DFT results

We ran PBE on tetragonal RuWN [P4/nmm] and found that its ΔEf is -0.03 eV atom⁻¹.
We ran SCAN on AlB2-type HfB2 [P6/mmm] and found that its ΔEf is -1.05 eV atom⁻¹. Measurements on HfB2 (P6/mmm) find a formation enthalpy of -80 kcal/mol (298 K).